First-principles data

Within MACE-MPA-0 (machine-learned potential), Na2TiCrTe4 (space group No. 10) is found to have a Hill shear modulus of 16.42 GPa, an E_VRH of 42.07 GPa, a Poisson's ratio ν_H in the Hill approximation of 0.281, a longitudinal wave velocity of the polycrystalline aggregate of 3.278 km s⁻¹, a polycrystalline transverse sound velocity of 1.809 km s⁻¹ and a θ_D from elastic constants of 199.7 K.

TiRuRhIn (space group No. 216) was studied in PET-MAD-S 1.6 (machine-learned potential), where its Hill shear modulus equals 88.79 GPa, its E_VRH equals 231.4 GPa, its elastic tensor component C11 equals 304.2 GPa, its elastic tensor component C12 equals 141.4 GPa, its elastic tensor component C44 equals 94.10 GPa and its Poisson's ratio ν_H in the Hill approximation equals 0.303.

Within PET-MAD-S 1.6 (machine-learned potential), ScZn2Ge (space group P4/mmm) is found to have a Hill shear modulus of 43.41 GPa, an E_VRH of 111.7 GPa, an elastic tensor component C11 of 151.6 GPa, an elastic tensor component C12 of 78.41 GPa, an elastic tensor component C13 of 53.78 GPa and an elastic tensor component C33 of 120.9 GPa.

ordered ZnSe0.25Te0.75 (space group No. 25) was studied in Stillinger-Weber (force field), where its Hill shear modulus equals 25.73 GPa, its E_VRH equals 68.04 GPa, its Poisson's ratio ν_H in the Hill approximation equals 0.322, its longitudinal wave velocity of the polycrystalline aggregate equals 4.193 km s⁻¹, its polycrystalline transverse sound velocity equals 2.148 km s⁻¹ and its θ_D from elastic constants equals 239.0 K.

Within PET-OMAD-S (machine-learned potential), Nb3Ru (space group Fm-3m) is found to have a Hill shear modulus of 75.63 GPa, an E_VRH of 201.6 GPa, an elastic tensor component C11 of 344.1 GPa, an elastic tensor component C12 of 129.0 GPa, an elastic tensor component C44 of 59.57 GPa and a Poisson's ratio ν_H in the Hill approximation of 0.333.

MgIn8 (space group No. 139) was studied in PET-OMat-S (machine-learned potential), where its Hill shear modulus equals 9.64 GPa, its E_VRH equals 26.59 GPa, its elastic tensor component C11 equals 53.87 GPa, its elastic tensor component C12 equals 27.70 GPa, its elastic tensor component C13 equals 30.10 GPa and its elastic tensor component C33 equals 46.18 GPa.

B2CS (space group No. 122) was studied in PET-OMat-S (machine-learned potential), where its Hill shear modulus equals 210.7 GPa, its E_VRH equals 477.2 GPa, its elastic tensor component C11 equals 461.0 GPa, its elastic tensor component C12 equals 81.79 GPa, its elastic tensor component C13 equals 91.55 GPa and its elastic tensor component C33 equals 498.6 GPa.

Within PBEsol, In4GaP2Sb3 (space group R3m) is found to have a Hill shear modulus of 24.46 GPa, an E_VRH of 63.33 GPa, an elastic tensor component C11 of 87.24 GPa, an elastic tensor component C12 of 35.96 GPa, an elastic tensor component C13 of 29.34 GPa and an elastic tensor component C33 of 99.36 GPa.

Pt4ZnGa3Ge4 (space group No. 215) was studied in MACE-MPA-0 (machine-learned potential), where its Hill shear modulus equals 17.85 GPa, its E_VRH equals 50.49 GPa, its elastic tensor component C11 equals 112.8 GPa, its elastic tensor component C12 equals 91.17 GPa, its elastic tensor component C44 equals 24.97 GPa and its Poisson's ratio ν_H in the Hill approximation equals 0.414.

Within MACE-MPA-0 (machine-learned potential), MgLa2HfO6 (space group C2/m) is found to have a Hill shear modulus of 67.18 GPa, an E_VRH of 172.5 GPa, a Poisson's ratio ν_H in the Hill approximation of 0.284, a longitudinal wave velocity of the polycrystalline aggregate of 5.574 km s⁻¹, a polycrystalline transverse sound velocity of 3.063 km s⁻¹ and a θ_D from elastic constants of 428.3 K.

Within SevenNet-l3i5 (machine-learned potential), BaPdTe2 (space group No. 119) is found to have a Hill shear modulus of 11.59 GPa, an E_VRH of 32.30 GPa, an elastic tensor component C11 of 70.00 GPa, an elastic tensor component C12 of 31.09 GPa, an elastic tensor component C13 of 47.18 GPa and an elastic tensor component C33 of 63.98 GPa.

Within PET-OMAD-S (machine-learned potential), Cd2GeSiP4 (space group No. 82) is found to have a Hill shear modulus of 35.65 GPa, an E_VRH of 92.53 GPa, an elastic tensor component C11 of 112.4 GPa, an elastic tensor component C12 of 60.97 GPa, an elastic tensor component C13 of 60.12 GPa and an elastic tensor component C33 of 100.1 GPa.

AgSbSn (space group No. 26) was studied in PET-OMat-S (machine-learned potential), where its Hill shear modulus equals 7.48 GPa, its E_VRH equals 21.46 GPa, its highest phonon frequency at q = 0 for the cell used in the calculation equals 113.3 cm-1, its Poisson's ratio ν_H in the Hill approximation equals 0.435, its longitudinal wave velocity of the polycrystalline aggregate equals 2.917 km s⁻¹ and its polycrystalline transverse sound velocity equals 0.989 km s⁻¹.

NaPd2H (space group Fd-3m) was studied in MACE-MPA-0 (machine-learned potential), where its Hill shear modulus equals 17.86 GPa, its E_VRH equals 49.26 GPa, its elastic tensor component C11 equals 86.53 GPa, its elastic tensor component C12 equals 58.35 GPa, its elastic tensor component C44 equals 20.94 GPa and its Poisson's ratio ν_H in the Hill approximation equals 0.379.

Within PET-OMAD-S (machine-learned potential), Pb3Cd2S5 (space group No. 166) is found to have a Hill shear modulus of 24.18 GPa, an E_VRH of 64.46 GPa, an elastic tensor component C11 of 91.40 GPa, an elastic tensor component C12 of 48.03 GPa, an elastic tensor component C13 of 52.12 GPa and an elastic tensor component C33 of 92.14 GPa.

Within r2SCAN, stannite Cu2HgSiTe4 is found to have a Hill shear modulus of 24.19 GPa, an E_VRH of 63.09 GPa, an elastic tensor component C11 of 74.77 GPa, an elastic tensor component C12 of 42.54 GPa and an elastic tensor component C13 of 44.37 GPa.

Within PBEsol, Ba3Sc4O9 (space group R-3) is found to have a Hill shear modulus of 66.03 GPa, an E_VRH of 169.6 GPa, an elastic tensor component C11 of 241.8 GPa, an elastic tensor component C12 of 86.20 GPa and an elastic tensor component C13 of 62.62 GPa.

MgPbSn2Te4 (space group P2/m) was studied in PBEsol, where its Hill shear modulus equals 25.50 GPa, its E_VRH equals 64.76 GPa, its Poisson's ratio ν_H in the Hill approximation equals 0.270, its longitudinal wave velocity of the polycrystalline aggregate equals 3.486 km s⁻¹, its polycrystalline transverse sound velocity equals 1.958 km s⁻¹ and its θ_D from elastic constants equals 207.5 K.

Within PBEsol, Sc3RhIn3Si2 (space group P-62m) is found to have a Hill shear modulus of 59.43 GPa, an E_VRH of 149.9 GPa, an elastic tensor component C11 of 174.9 GPa, an elastic tensor component C12 of 68.25 GPa, an elastic tensor component C13 of 75.03 GPa and an elastic tensor component C33 of 155.9 GPa.

Ta2Fe2MoNi (space group C2/m) was studied in PET-OMat-S (machine-learned potential), where its Hill shear modulus equals 85.06 GPa, its E_VRH equals 223.5 GPa, its highest phonon frequency at q = 0 for the cell used in the calculation equals 346.2 cm-1, its energy relative to the composition-weighted average of Ta2Fe3Ni and Ta2Mo3Ni in their R-3m forms equals 26.00 meV atom⁻¹, its Poisson's ratio ν_H in the Hill approximation equals 0.314 and its longitudinal wave velocity of the polycrystalline aggregate equals 5.005 km s⁻¹.

Within PET-OMat-S (machine-learned potential), SrLa2Ag (space group No. 99) is found to have a Hill shear modulus of 13.27 GPa, an E_VRH of 33.12 GPa, an elastic tensor component C11 of 41.69 GPa, an elastic tensor component C12 of 9.82 GPa, an elastic tensor component C13 of 15.98 GPa and an elastic tensor component C33 of 30.77 GPa.

Within PET-OMAD-S (machine-learned potential), SnCoGe (space group No. 216) is found to have a Hill shear modulus of 37.87 GPa, an E_VRH of 102.4 GPa, an elastic tensor component C11 of 187.6 GPa, an elastic tensor component C12 of 79.24 GPa, an elastic tensor component C44 of 29.70 GPa and a Poisson's ratio ν_H in the Hill approximation of 0.352.

Within SevenNet-0 (machine-learned potential), CaZn3O4 (space group No. 38) is found to have a Hill shear modulus of 22.79 GPa, an E_VRH of 63.64 GPa, a Poisson's ratio ν_H in the Hill approximation of 0.396, a longitudinal wave velocity of the polycrystalline aggregate of 5.508 km s⁻¹, a polycrystalline transverse sound velocity of 2.282 km s⁻¹ and a θ_D from elastic constants of 317.2 K.

MnPt2Ni9 (space group No. 164) was studied in PET-OMat-S (machine-learned potential), where its Hill shear modulus equals 88.05 GPa, its E_VRH equals 229.6 GPa, its highest phonon frequency at q = 0 for the cell used in the calculation equals 272.1 cm-1, its energy relative to the composition-weighted average of MnNi3 and PtNi3 in their Pm-3m forms equals 3.172 meV atom⁻¹, its Poisson's ratio ν_H in the Hill approximation equals 0.304 and its longitudinal wave velocity of the polycrystalline aggregate equals 5.246 km s⁻¹.